First-principles data

NaS2Zr (R3m) by GGA-PBE (remark: without LO-TO splitting) => maximum zone-center phonon frequency (no LO-TO splitting) 329 cm^-1
AlCuHfO6Ti (R3) by RPBE (remark: doubtful: it includes the strain energy of another functional's geometry) => formation energy -2.40 eV per atom